DFT results

r²SCAN with HSE06 band edges gives Nb on Si's site in 4H-SiC (space group P63mc) (on the 2a site with 4 C neighbours at a mean 1.88 Å) a zero-phonon line for hole capture in charge state 0 of 2.26 eV, an E_rel (h⁺ capture at q = 0) of 0.36 eV, a mean phonon energy E_ph for capture of a hole by the 0 charge state of 84 meV, a lower limit on the Huang–Rhys factor for hole capture by a center of charge 0 of 4.3, a classical NMP hole-capture barrier (initial charge state 0) of 2.50 eV and a PL FWHM (300 K, hole capture, initial charge 0) of 0.43 eV.
DD-RSH-CAM gives a Sb dopant on a Ti site in rutile TiO2 (remark: this method missed its lab check on levels) a zero-phonon line for hole capture in charge state 0 of 3.37 eV, an E_rel (h⁺ capture at q = 0) of 0.97 eV, a mean phonon energy E_ph for capture of a hole by the 0 charge state of 81 meV, a lower limit on the Huang–Rhys factor for hole capture by a center of charge 0 of 12.1, a classical NMP hole-capture barrier (initial charge state 0) of 1.47 eV and an emission peak energy for radiative hole capture in charge state 0 of 2.39 eV.
r²SCAN with HSE06 band edges gives a C dopant on an Al site in wurtzite AlN (remark: this method missed its lab check on levels) a zero-phonon line for hole capture in charge state 0 of 3.87 eV, an E_rel (h⁺ capture at q = 0) of 1.27 eV, a mean phonon energy E_ph for capture of a hole by the 0 charge state of 72 meV, a lower limit on the Huang–Rhys factor for hole capture by a center of charge 0 of 17.6, a classical NMP hole-capture barrier (initial charge state 0) of 1.34 eV and a PL FWHM (300 K, hole capture, initial charge 0) of 0.76 eV.
hybrid DFT (HSE06) predicts that a La dopant on a B site in cubic BAs (remark: not converged with the cell's size) has a 0–0 transition energy for electron capture starting from charge state +1 of 1.46 eV, a d_FC (electron capture, initial charge state +1) of 0.14 eV, an average phonon energy for electron capture in charge state +1 of 38 meV, a lower bound to the Huang-Rhys S factor for electron capture at a centre in charge state +1 of 3.8, a classical CC-diagram barrier to nonradiative electron trapping by a defect of charge +1 of 3.01 eV and an emission peak energy for radiative electron capture in charge state +1 of 1.32 eV.
DD-RSH-CAM predicts that interstitial As in zinc-blende BP (space group F-43m) (remark: a lower state may be missing; not converged with the cell's size; this method missed its lab check on levels) has a zero-phonon line for hole capture in charge state -1 of 1.22 eV, an E_rel (h⁺ capture at q = -1) of 0.21 eV, a mean phonon energy E_ph for capture of a hole by the -1 charge state of 52 meV, a lower limit on the Huang–Rhys factor for hole capture by a center of charge -1 of 4.0, a classical NMP hole-capture barrier (initial charge state -1) of 1.20 eV and an emission peak energy for radiative hole capture in charge state -1 of 1.01 eV.
hybrid DFT (HSE06) predicts that a W interstitial defect in beta-Ga2O3 (remark: a lower state may be missing; this method missed its lab check on levels) has a zero-phonon line for hole capture in charge state +4 of 2.22 eV, an E_rel (h⁺ capture at q = +4) of 1.00 eV, a mean phonon energy E_ph for capture of a hole by the +4 charge state of 79 meV, a lower limit on the Huang–Rhys factor for hole capture by a center of charge +4 of 12.6, a classical NMP hole-capture barrier (initial charge state +4) of 0.37 eV and an emission peak energy for radiative hole capture in charge state +4 of 1.22 eV.
DD-RSH-CAM gives a Na dopant on a Mo site in 2H-MoS2 (space group P63/mmc) (remark: a lower state may be missing) a zero-phonon line for hole capture in charge state -2 of 0.89 eV, an E_rel (h⁺ capture at q = -2) of 0.03 eV, an emission peak energy for radiative hole capture in charge state -2 of 0.86 eV and a PL FWHM (300 K, hole capture, initial charge -2) of 0.09 eV.
DD-RSH-CAM gives Co on Pb's site in tetragonal PbTiO3 (space group P4mm) (remark: this method missed its lab check on levels) a zero-phonon line for hole capture in charge state -1 of 3.00 eV, an E_rel (h⁺ capture at q = -1) of 1.13 eV, a mean phonon energy E_ph for capture of a hole by the -1 charge state of 78 meV, a lower limit on the Huang–Rhys factor for hole capture by a center of charge -1 of 14.5, a classical NMP hole-capture barrier (initial charge state -1) of 0.78 eV and an emission peak energy for radiative hole capture in charge state -1 of 1.88 eV.
DD-RSH-CAM predicts that a Zn interstitial defect in GeSi3 (space group P-4m2) (an ordered alloy) (remark: a lower state may be missing; this method missed its lab check on levels) has a zero-phonon line for hole capture in charge state 0 of 0.50 eV, an E_rel (h⁺ capture at q = 0) of 0.02 eV, an emission peak energy for radiative hole capture in charge state 0 of 0.48 eV and a PL FWHM (300 K, hole capture, initial charge 0) of 0.08 eV.
DD-RSH-CAM predicts that a Zr dopant on a Si site in β-Si3N4 has a zero-phonon line for hole capture in charge state -1 of 5.16 eV, an E_rel (h⁺ capture at q = -1) of 0.87 eV, a mean phonon energy E_ph for capture of a hole by the -1 charge state of 96 meV, a lower limit on the Huang–Rhys factor for hole capture by a center of charge -1 of 9.0, a classical NMP hole-capture barrier (initial charge state -1) of 5.31 eV and an emission peak energy for radiative hole capture in charge state -1 of 4.29 eV.
DD-RSH-CAM predicts that a Ni interstitial defect in FeSi-type RuSi (space group P213) (remark: an unsure finite-size correction; a lower state may be missing; this method missed its lab check on levels) has a 0–0 transition energy for electron capture starting from charge state +1 of 0.30 eV, a d_FC (electron capture, initial charge state +1) of 0.06 eV, an emission peak energy for radiative electron capture in charge state +1 of 0.24 eV and a full width at half maximum of the emission band at 300 K for electron capture at charge +1 of 0.13 eV.
hybrid DFT (HSE06) predicts that a Zr dopant on a B site in h-BN (remark: this method missed its lab check on levels) has a zero-phonon line for hole capture in charge state 0 of 3.69 eV, an E_rel (h⁺ capture at q = 0) of 0.55 eV, a mean phonon energy E_ph for capture of a hole by the 0 charge state of 110 meV, a lower limit on the Huang–Rhys factor for hole capture by a center of charge 0 of 5.0, a classical NMP hole-capture barrier (initial charge state 0) of 4.48 eV and an emission peak energy for radiative hole capture in charge state 0 of 3.14 eV.
hybrid DFT (HSE06) gives a Ga dopant on a Si site in Si2CN4 (space group Aea2) (remark: not checked against measurements) a 0–0 transition energy for electron capture starting from charge state 0 of 5.19 eV, a d_FC (electron capture, initial charge state 0) of 0.65 eV, an average phonon energy for electron capture in charge state 0 of 81 meV, a lower bound to the Huang-Rhys S factor for electron capture at a centre in charge state 0 of 8.0, a classical CC-diagram barrier to nonradiative electron trapping by a defect of charge 0 of 7.90 eV and an emission peak energy for radiative electron capture in charge state 0 of 4.54 eV.
r²SCAN with HSE06 band edges predicts that a Nb dopant on a Zr site in m-ZrO2 (remark: this method missed its lab check on levels) has a zero-phonon line for hole capture in charge state 0 of 3.92 eV, an E_rel (h⁺ capture at q = 0) of 0.81 eV, a mean phonon energy E_ph for capture of a hole by the 0 charge state of 79 meV, a lower limit on the Huang–Rhys factor for hole capture by a center of charge 0 of 10.2, a classical NMP hole-capture barrier (initial charge state 0) of 3.01 eV and a PL FWHM (300 K, hole capture, initial charge 0) of 0.62 eV.
DD-RSH-CAM gives Cr on Cd's site in wurtzite CdSe (space group P63mc) (remark: this method missed its lab check on levels) a 0–0 transition energy for electron capture starting from charge state +1 of 1.88 eV, a d_FC (electron capture, initial charge state +1) of 0.43 eV, an average phonon energy for electron capture in charge state +1 of 23 meV, a lower bound to the Huang-Rhys S factor for electron capture at a centre in charge state +1 of 18.8, a classical CC-diagram barrier to nonradiative electron trapping by a defect of charge +1 of 1.23 eV and an emission peak energy for radiative electron capture in charge state +1 of 1.45 eV.
hybrid DFT (HSE06) predicts that a Fe dopant on an Al site in ScAl7N8 (space group Cm) (an ordered alloy, on the 2a site with 4 N neighbours at a mean 1.91 Å) (remark: this method missed its lab check on levels) has a zero-phonon line for hole capture in charge state -1 of 3.19 eV, an E_rel (h⁺ capture at q = -1) of 0.71 eV, a mean phonon energy E_ph for capture of a hole by the -1 charge state of 78 meV, a lower limit on the Huang–Rhys factor for hole capture by a center of charge -1 of 9.1, a classical NMP hole-capture barrier (initial charge state -1) of 2.15 eV and an emission peak energy for radiative hole capture in charge state -1 of 2.48 eV.
r²SCAN with HSE06 band edges predicts that a Pd interstitial defect in cubic AlAs (remark: a lower state may be missing) has a 0–0 transition energy for electron capture starting from charge state +1 of 1.74 eV, a d_FC (electron capture, initial charge state +1) of 0.31 eV and a full width at half maximum of the emission band at 300 K for electron capture at charge +1 of 0.31 eV.
hybrid DFT (HSE06) predicts that a Co interstitial defect in monoclinic HfO2 (remark: a lower state may be missing; this method missed its lab check on levels) has a zero-phonon line for hole capture in charge state +1 of 3.00 eV, an E_rel (h⁺ capture at q = +1) of 1.27 eV, a mean phonon energy E_ph for capture of a hole by the +1 charge state of 63 meV, a lower limit on the Huang–Rhys factor for hole capture by a center of charge +1 of 20.2, a classical NMP hole-capture barrier (initial charge state +1) of 0.59 eV and an emission peak energy for radiative hole capture in charge state +1 of 1.73 eV.
DD-RSH-CAM gives a K dopant on an In site in ZnInGaO4 (space group R3m) a 0–0 transition energy for electron capture starting from charge state -1 of 2.06 eV, a d_FC (electron capture, initial charge state -1) of 1.21 eV, an average phonon energy for electron capture in charge state -1 of 43 meV, a lower bound to the Huang-Rhys S factor for electron capture at a centre in charge state -1 of 28.4, a classical CC-diagram barrier to nonradiative electron trapping by a defect of charge -1 of 0.15 eV and an emission peak energy for radiative electron capture in charge state -1 of 0.86 eV.
r²SCAN with HSE06 band edges predicts that P on Zr's site in HfZrO4 (space group P-1) (an ordered alloy) (remark: this method missed its lab check on levels) has a zero-phonon line for hole capture in charge state -1 of 2.73 eV, an E_rel (h⁺ capture at q = -1) of 1.17 eV, a mean phonon energy E_ph for capture of a hole by the -1 charge state of 73 meV, a lower limit on the Huang–Rhys factor for hole capture by a center of charge -1 of 16.0, a classical NMP hole-capture barrier (initial charge state -1) of 0.52 eV and a PL FWHM (300 K, hole capture, initial charge -1) of 0.73 eV.
DD-RSH-CAM gives a substitutional Cr impurity in diamond-cubic Ge (space group Fd-3m) (remark: an unsure finite-size correction; this method missed its lab check on levels) a 0–0 transition energy for electron capture starting from charge state 0 of 0.48 eV.
DD-RSH-CAM predicts that a Hf dopant on an Al site in CuAu-ordered GaAlAs2 (an ordered alloy) (remark: this method missed its lab check on levels) has a zero-phonon line for hole capture in charge state 0 of 1.50 eV, an E_rel (h⁺ capture at q = 0) of 0.09 eV, an emission peak energy for radiative hole capture in charge state 0 of 1.41 eV and a PL FWHM (300 K, hole capture, initial charge 0) of 0.16 eV.
DD-RSH-CAM gives an As dopant on an O site in α-Al2O3 (remark: this method missed its lab check on levels) a zero-phonon line for hole capture in charge state -1 of 5.86 eV, an E_rel (h⁺ capture at q = -1) of 1.16 eV, a mean phonon energy E_ph for capture of a hole by the -1 charge state of 86 meV, a lower limit on the Huang–Rhys factor for hole capture by a center of charge -1 of 13.5, a classical NMP hole-capture barrier (initial charge state -1) of 4.74 eV and an emission peak energy for radiative hole capture in charge state -1 of 4.69 eV.
DD-RSH-CAM gives an Al dopant on a W site in 2H-WS2 (space group P63/mmc) (remark: a lower state may be missing; this method missed its lab check on levels) a 0–0 transition energy for electron capture starting from charge state 0 of 1.27 eV, a d_FC (electron capture, initial charge state 0) of 0.05 eV, an emission peak energy for radiative electron capture in charge state 0 of 1.22 eV and a full width at half maximum of the emission band at 300 K for electron capture at charge 0 of 0.13 eV.